Computed values

With DFT (r2SCAN), we obtain for the Sr2F5 (110) surface in Ibam a surface energy of 0.6 J/m². With the study of doping limits (r2SCAN, against HSE06's band edges), we obtain for barium indate in Ima2 a n-type doping limit below the conduction-band bottom of -0.32 eV and a p-type doping limit above the valence-band top of 0.23 eV. With DFT (r2SCAN), we obtain for CuCdVO4 in Cmcm a net moment of 0.0 μB per atom. Calculations on TiMo3Sb4O4F36 in P1 with r2SCAN+rVV10 yield a bulk modulus of 16 GPa. Calculations on Ce3PI3 in I4132 with DFT (r2SCAN) yield a density of 5.73 g/cm³, an energy above competing phases of -14 meV/atom, a cohesive energy of 4.34 eV/atom and a states at Fermi level of 0.39 per eV per atom. With r2SCAN+U, we obtain for Na32Mn7GaO32 in P1 (remark: the magnetic order is undecided) a largest atomic moment of 2.39 μB, a magnetisation of 0.24 T and a lead of parallel spins over the best other order of 0.0 meV per magnetic atom. With RPA, on RPBE's structures, we obtain for the Ir3Ge (101) surface in I4/mcm (sites: 1) an adsorption energy of H in the RPA of -0.54 eV. With HSE06, as a correction to r2SCAN, we obtain for the Gd3AlO6 (110) surface in Cmc21 an electron affinity by HSE06 of 0.16 eV and an ionisation energy by HSE06 of 5.97 eV. With r2SCAN+rVV10, we obtain for AgHgS in C2/m a net moment of 0.0 μB per atom. Calculations on Mg3BiSb in P3m1 with the study of doping limits (r2SCAN, against HSE06's band edges) yield a n-type doping limit below the conduction-band bottom of -0.374 eV. Calculations on KNi3Ge2 in P63/mmc with DFT (r2SCAN) yield a bulk modulus of 67 GPa. With G₀W₀@r2SCAN (with r2SCAN's spin-orbit coupling added), we obtain for brownmillerite Sr2In2O5 a theoretical least direct gap by G0W0 with spin-orbit coupling of 2.87 eV and a theoretical excess of the least direct gap over the band gap by G0W0 with spin-orbit coupling of 0.00 eV. Calculations on HfZr3N4 in R-3m (element: N, hole: whole) with r2SCAN, with a whole hole yield a first inflection of the N K edge with a whole hole of 397.6 eV, a first peak of the N K edge with a whole hole of 400.3 eV, a cross-section at the first peak of the N K edge with a whole hole of 1.508 Mb and a tallest peak of the N K edge with a whole hole of 400.3 eV. Calculations on LaIr3B2 in P6/mmm with DFT (r2SCAN) yield an elongation of the equilibrium shape of 1, a flatness of the equilibrium shape of 1.383, a share of the equilibrium shape on its main form of face of 39 %, a mean surface energy of the equilibrium shape of 1.63 J/m², a formation energy of a 5 nm particle of -0.525 eV per atom and a sphericity of the equilibrium shape of 0.93. Calculations on Mg2Al7 in C2/m with DFT (r2SCAN) yield a density of 2.56 g/cm³, an energy above competing phases of 29 meV/atom, a cohesive energy of 3.16 eV/atom and a states at Fermi level of 0.36 per eV per atom. Calculations on the In2SiS3 (100) surface in P-1 with r2SCAN+rVV10 yield a surface energy of 0.2 J/m².